compound & space group & case & theory & remark & result \\
\hline
Cr2NCl & P3m1 & (11-20) surface, 7.8 Å film & GGA-PBEsol & doubtful & surface energy per unit area 1.02 J/m^2 \\
monoclinic TiHf$_2$GeO$_8$ & P2 & - & optB88-vdW & - & calculated E$_{gap}$ 3.04 eV \\